DFT results

monoclinic HfO₂ in #14, Se dopant on an O site, charge -1, spin 1/2, on the O site with 3 Hf at a mean 2.08 Å, about C1 symmetry, nucleus: O with 4 Hf at 2.13 to 2.27 Å, 2.13 Å from the atom with the most spin
functional: HSE
smallest-magnitude principal value of the ¹⁷O hyperfine tensor: 5.95 MHz
oxygen-17 hyperfine interaction tensor eigenvalue with the middle absolute value: 8.57 MHz
largest-magnitude principal value of the ¹⁷O hyperfine tensor: -11.7 MHz
A_iso^core(¹⁷O): 2.86 MHz

theta-Al₂O₃, Hf dopant on an Al site, charge 0, spin 1/2, on the Al site with 6 O at a mean 1.93 Å, about Cs symmetry, nucleus: O with 3 Al at 1.78 to 1.84 Å, 3.15 Å from the atom with the most spin
functional: HSE
smallest-magnitude principal value of the ¹⁷O hyperfine tensor: -88.6 MHz
oxygen-17 hyperfine interaction tensor eigenvalue with the middle absolute value: -89.6 MHz
largest-magnitude principal value of the ¹⁷O hyperfine tensor: -117 MHz
A_iso^core(¹⁷O): 5.53 MHz

monoclinic ZrO₂, pair made of a C dopant on an O site and an Y dopant on a Zr site, charge 0, spin 1/2, on the O site with 3 Zr at a mean 2.09 Å, about C1 symmetry, nucleus: O with 3 Zr at 2.04 to 2.15 Å, 2.74 Å from the atom with the most spin
functional: HSE
smallest-magnitude principal value of the ¹⁷O hyperfine tensor: -3.85 MHz
oxygen-17 hyperfine interaction tensor eigenvalue with the middle absolute value: -4.21 MHz
largest-magnitude principal value of the ¹⁷O hyperfine tensor: -15.7 MHz
A_iso^core(¹⁷O): 2.96 MHz